DFT results

Compound	System	Functional	Remark	Result
Ta(HCl)(NH2)* on the N-terminated ε-TaN(10-11) surface	-	rev-vdW-DF2	some starts fell apart, so it may be short-lived	net Bader charge on the adsorbate 0.71 e; work function change on adsorption (one adsorbate per 1.12 nm²) -1.07 eV; highest harmonic wavenumber of the adsorbate 3430 cm-1
bare Ir(111)	Cl atom (in AlCl2; bonded to Al) of the adsorbed product of the step AlCl3 → AlCl2* + Cl*, coverage 0.98 per nm²	r2SCAN+rVV10	the product may have lower forms	bond length Cl-Al 2.09 Å; height above the adsorbate-free surface's top heavy atom 3.8 Å
amorphous Si3N4 surface with 4.3 NH2 nm⁻² and 4.3 NH nm⁻²	reaction [C4H8O]* + Ru(chd)(CO)3 → [C4H8O]Ru(chd)(CO)2* + CO (Ru(chd)(CO)3 = tricarbonyl(1,3-cyclohexadiene)ruthenium) at a full inhibitor layer of butanal (bound by butanal → C4H8O*; 0.9 per nm²), 1.16 nm² cell	optB88-vdW//r2SCAN+rVV10	not checked against measurements; a structure isn't fully relaxed; from a constrained structure, not a true saddle; its edge-sharing tetrahedra may be unusually reactive; one patch of a glass that a learned potential made; the slab has a lower form	transition-state energy (relative to the separated reactants) 2.92 eV; activation barrier (from the adsorbed state) 3.91 eV
single gas-phase pair of neutral Co and As atoms	lowest electronic state found, classical scattering by the repulsive part of the potential, As striking Co at rest, by laboratory energy	scalar-relativistic r2SCAN	not checked against measurements	nuclear stopping cross section (at 227 eV) 401 eV Å²; nuclear stopping cross section (at 681 eV) 768 eV Å²; nuclear stopping cross section (at 2271 eV) 1370 eV Å²; nuclear stopping cross section (at 6814 eV) 2080 eV Å²